{"compound": "Cu3Al5", "space_group": "No. 12", "system": "(100) surface, 9.2 Å thick", "method": "r²SCAN", "workfunction [eV]": 4.41}
{"compound": "PtPdAgGa", "space_group": "No. 99", "system": "neutral Ga vacancy defect (v_Ga), 32-atom cell, μi = μi(pure element)", "method": "optB88-vdW", "remark": "doubtful: it includes the strain energy of another functional's geometry", "defect formation enthalpy ΔHf [eV]": 1.12}
{"compound": "Li2Ba2PSb", "space_group": "P-6m2", "method": "PBEsol", "remark": "doubtful", "static relative permittivity": 28.6}
{"compound": "MgBeZnTe3", "space_group": "No. 156", "system": "(11-20) surface, 8.5 Å thick", "method": "r²SCAN", "γ_surf [J/m²]": 0.29}
{"compound": "MoSiGe", "space_group": "No. 153", "method": "HSE03", "calculated band gap Eg [eV]": 0.37}
{"compound": "Zr2Ag3", "space_group": "No. 129", "system": "(100) surface, 7.0 Å thick", "method": "HSE06", "calculated band gap Eg [eV]": 0.00}
{"compound": "NbAuAl", "space_group": "No. 187", "system": "(11-20) surface, 10.9 Å thick", "method": "PBEsol", "γ_surf [J/m²]": 1.85}
{"compound": "Rh12TiAl3", "space_group": "No. 42", "method": "r²SCAN", "average distance between Ti and its 12 nearest neighbours [Å]": 2.694}
{"compound": "ScSnTe", "space_group": "P4/nmm", "system": "(100) surface, 10.1 Å film", "method": "MGGAC", "workfunction [eV]": 4.69}
{"compound": "beta-gallium(II) sulfide", "space_group": "No. 194", "system": "substitutional Ta impurity at the Ga site (Ta_Ga), 1 of 16 replaced", "method": "r2SCAN+D3(BJ)-ATM", "cell spin magnetic moment [μ_B]": 2, "largest single-site spin moment (m_max) [μ_B]": 0.932}
{"compound": "Ir2MnTe6", "space_group": "C2/m", "system": "(010) surface, 5.9 Å film", "method": "PBEsol", "workfunction [eV]": 4.83}
{"compound": "CsRbAg6TeS3", "space_group": "No. 8", "method": "MACE-MPA-0 (machine-learned potential)", "bulk modulus B [GPa]": 13}
{"compound": "MgCdSe2", "space_group": "No. 115", "system": "substitutional Sb impurity at the Se site (Sb_Se), 1 of 16 replaced", "method": "GAM", "cell spin magnetic moment [μ_B]": 1, "largest single-site spin moment (m_max) [μ_B]": 0.228}
{"compound": "MoPt3", "space_group": "No. 123", "system": "substitutional Re impurity at the Mo site (Re_Mo), 1 of 9 replaced", "method": "OFR2", "remark": "doubtful: it includes the strain energy of another functional's geometry", "substitution energy E_sub [eV]": 0.44}
{"compound": "AgGaS2", "space_group": "Pmn21", "system": "(100) surface, 7.8 Å film", "method": "r2SCAN+rVV10", "electron affinity χ [eV]": 4.08}
{"compound": "Re3P4", "space_group": "No. 2", "system": "substitutional Fe impurity at the Re site (Fe_Re) (11-fold site), 1 of 15 replaced", "method": "r²SCAN", "electronic DOS in a window of about ±0.4 eV centered on the Fermi energy [states/eV per atom]": 0.399}
{"compound": "K5LiSb2", "space_group": "R-3m", "method": "HSE06", "calculated band gap Eg [eV]": 1.12}
{"compound": "LuPdPb", "space_group": "No. 189", "method": "SevenNet-l3i5 (machine-learned potential)", "elastic tensor component C44 [GPa]": 25.91, "highest Gamma-point phonon wavenumber of the calculated cell [cm^-1]": 136.7, "Poisson's ratio (Hill)": 0.391, "polycrystalline longitudinal elastic wave velocity vl [km s⁻¹]": 3.042, "speed of sound (shear waves, polycrystal) [km s⁻¹]": 1.289, "elastic Debye temperature θD [K]": 154.1}
{"compound": "chalcopyrite zinc tin phosphide", "system": "substitutional Si impurity at the Sn site (Si_Sn), 1 of 8 replaced", "method": "WC", "remark": "doubtful: it includes the strain energy of another functional's geometry", "substitution energy E_sub [eV]": -0.36}
{"compound": "LaRhSn2", "space_group": "No. 63", "system": "(001) surface, 4.6 Å thick", "method": "HSE06", "calculated band gap Eg [eV]": 0.00}
{"compound": "PdP2S6", "space_group": "No. 5", "method": "HSE06+D3", "mean atomic volume [Å³ per atom]": 21.1}
{"compound": "SnInSbTe4", "space_group": "No. 160", "method": "rev-vdW-DF2", "ΔHf [eV/atom]": -0.22}
{"compound": "Au4Cu3", "space_group": "I4/mmm", "system": "(100) surface, 4.4 Å film", "method": "r²SCAN", "workfunction [eV]": 4.66}
{"compound": "TiTaSn4", "space_group": "No. 140", "system": "substitutional Mo impurity at the Ti site (Mo_Ti), 1 of 4 replaced", "method": "PET-OMat-S (machine-learned potential)", "substitution energy E_sub [eV]": 1.32}
{"compound": "Ca3La4", "space_group": "No. 139", "method": "PBEsol", "bulk modulus B [GPa]": 23}
{"compound": "Y3Zr2N4", "space_group": "P-3m1", "system": "Nb substituting for Zr, 1 in 8", "method": "MS-PBEl", "electronic DOS in a window of about ±0.4 eV centered on the Fermi energy [states/eV per atom]": 0.360}
{"compound": "Sr2CuGe2O7", "space_group": "No. 113", "method": "HSE06", "mean atomic volume [Å³ per atom]": 15.0}
{"compound": "Cd2HgZn3S6", "space_group": "No. 156", "system": "neutral Hg antisite on the Zn site (Hg_Zn) (site 2 of 3), 36-atom cell, μi = μi(pure element)", "method": "r²SCAN", "defect formation enthalpy ΔHf [eV]": 1.42}
{"compound": "La6In2NO", "space_group": "Fm-3m", "system": "neutral C interstitial, 40-atom cell", "method": "rSCAN", "electronic DOS in a window of about ±0.4 eV centered on the Fermi energy [states/eV per atom]": 0.517}
{"compound": "SrAuGa2Sn", "space_group": "No. 44", "system": "(100) surface, 8.7 Å thick", "method": "mBEEF", "remark": "doubtful: it includes the strain energy of another functional's geometry", "γ_surf [J/m²]": 0.75}
{"compound": "Zr3RuRh2", "space_group": "P-3m1", "system": "(10-10) surface, 15.9 Å film", "method": "rMS-RPBEl", "remark": "doubtful: it includes the strain energy of another functional's geometry", "γ_surf [J/m²]": 1.74}
{"compound": "HfZrAg2", "space_group": "No. 99", "method": "WC", "calculated band gap Eg [eV]": 0.00}